formula, system, functional, remark, "minimum E_d over 12 tried directions, any surviving damage [eV]", "lowest threshold displacement energy for a Frenkel pair, not necessarily of the struck atom, of 12 directions tried [eV]"
HfO2, "recoiling O atom, monoclinic baddeleyite structure, axes a < b < c, β = 99°, bonded to 4 Hf, 192-atom cell at 0 K", r2SCAN molecular dynamics, "this method missed its lab check in oxides; may be off, as a trajectory didn't conserve energy well", 13.7, 13.7